Simulation summary

We ran r²SCAN on InScO3 (P3m1) (-1.2% biaxial strain in the (11-20) plane) and found that its theoretical smallest valence-to-conduction band gap at the same k-point is 2.799 eV.

We ran GGA-PBEsol on B2NP (R3m) (+1% biaxial strain in the (0001) plane) and found that its theoretical smallest valence-to-conduction band gap at the same k-point is 1.372 eV.

We ran r²SCAN on BaSrPbSnO₆ (P3m1, no. 156) and found that its theoretical smallest valence-to-conduction band gap at the same k-point is 2.088 eV.

We ran vdW-DF-C09 on Cs₂SiCl₂F₄ (I4/mmm, no. 139) (biaxial ε∥ = -0.5%, (110) plane) and found that its theoretical smallest valence-to-conduction band gap at the same k-point is 5.439 eV.